We ran r2SCAN+rVV10 on an isolated Mg atom on a single WSe2 layer (adsorption only, no surface reaction) (remark: this method missed its lab check) and found that its adatom adsorption energy vs. free atom, sign chosen so that positive means bound is 0.26 eV. We ran detailed balance with unit sticking on RPBE//rev-vdW-DF2 on HMe-amd adsorbed on Ni/Si-terminated NiSi(111) (HMe-amd: N,N'-dimethylacetamidine) (remark: the same calculation in rev-vdW-DF2 missed its lab check on binding energies) and found that its log10 k_des (s⁻¹) at 200 °C is 10.5, its log10 k_des (s⁻¹) at 300 °C is 12.2 and its log10 k_des (s⁻¹) at 400 °C is 13.3. When a C atom (in C6H6N; bonded to H and 2 C, and to 2 W of the surface) of the adsorbed product of the step aniline → NHPh* + H* (aniline dissociates at a bond to H) on clean W(110) surface (coverage 0.88 × 10¹⁴ cm⁻²) is calculated with r2SCAN on r2SCAN+rVV10 geometries (remark: the product may have lower forms), the ground-state q_Bader(C) is -0.26 e, the net Bader charge of the core-ionized carbon atom, core-hole charge included is -1.20 e and the core-hole-induced increase in the adsorbate's Bader electron count (overestimates CT) is 0.83. We ran harmonic transition-state theory on rev-vdW-DF2 on the reaction NbI* → Nb* + I* on Si-terminated NbSi2(10-12) (remark: this method missed its lab check on barriers; the surface itself rearranges) and found that its 300 °C reverse rate constant per site at unit coverages, log10(k/s⁻¹) is 11.2. When H interstitial in amorphous In-Zn-O (In:Zn = 1:1) (162-atom cell, configuration 4, Fermi energy at the conduction band edge, ½H2 reference) is calculated with HSE06 (relaxed in HSE06) (remark: a learned potential made the glass; not checked against measurements; includes a lasting rearrangement of the glass), the defect formation energy at the lowest-energy site (q = -1, OH beside two trapped electrons) is -0.11 eV. We ran ωB97M-V/SMD//B3LYP-D4 with no outer waters on [Ce(SO4)2(OH)(H2O)3]− in water (distorted dodecahedral, singlet, ligand bound by 4 sulfuryl O; ligand, in any protonation state: sulfate) and found that its HOMO energy level (E_HOMO) is -10.220 eV, its E(LUMO) (may correspond to a diffuse state) is -1.560 eV, its continuum solvation free energy ΔG_solv is -487.1 kJ/mol and its dipole moment relative to the centre of mass is 25.67 D. We ran HSE06 ΔSCF on r2SCAN geometries on an O atom (of a hydroxyl; neighbours Ga at 1.90 Å (which has 4 O), Zn at 2.07 Å (5 O); H at 0.978 Å; 0.98 Å from the defect) at interstitial H (charge +1; as a hydroxyl; nearest metals Ga at 2.4 Å, Zn at 2.6 Å, Zn at 2.8 Å, Ga at 2.8 Å and In at 3.0 Å) in In-Ga-Zn oxide (amorphous, 1:1:2 metal atomic ratio) (remark: a learned potential made the glass; without the cell's charged background, about 0.2 eV higher per unit of positive charge) and found that its XPS chemical shift ΔE_b of the O 1s level relative to its mean in the defect-free film is 2.02 eV. When gaseous WOBr4 (name: tetrabromooxotungsten) is calculated with ωB97M-V//ωB97X-D3(BJ), the E(cation//rearranged cation) − E(cation//neutral) is -0.77 eV and the energy change on structural relaxation of the anion after vertical electron attachment is -0.19 eV.